{"compound": "transition state 1 of aqueous acid hydrolysis by H3O⁺ cleaving the In-As bond of In(OH)2(H2O)-AsH2, modelling InAs", "system": "no further explicit waters, etchant at 1 mol/L, hydrolysis; at this point: 2 H transfers", "method": "B3LYP-D4/C-PCM", "r(In–As_leaving) [Å]": 2.576, "imaginary frequency magnitude [cm^-1]": 1126}